With GGA-PBE, we obtain for ScGa2AlO6 (R3) a ρ_calc of 5.018 g/cm^3, an average nearest-neighbor distance of 1.942 Å, a lattice parameter along the a axis of 5.093 Å, a cell length c of 13.58 Å and an average distance from the Ga site to its 6 nearest neighbors of 2.038 Å.